DFT results

Within transition-state theory on rev-vdW-DF2//r2SCAN+rVV10, tricarbonyl(cycloheptatriene)molybdenum adsorbed on a-HfO2 with an OH site density of 6.7 sites/nm² (surface cell area 1.19 nm²) (remark: not checked against measurements; one patch of a glass that a learned potential made) is found to have a Arrhenius activation energy of molecular desorption (250 °C) of 0.88 eV, a log10 of the rate constant of molecular desorption in s⁻¹ (150 °C) of 7.9, a log10 of the rate constant of molecular desorption in s⁻¹ (250 °C) of 9.9, a log10 of the rate constant of molecular desorption in s⁻¹ (350 °C) of 11.2 and a log10 of the rate constant of molecular desorption in s⁻¹ (450 °C) of 12.2.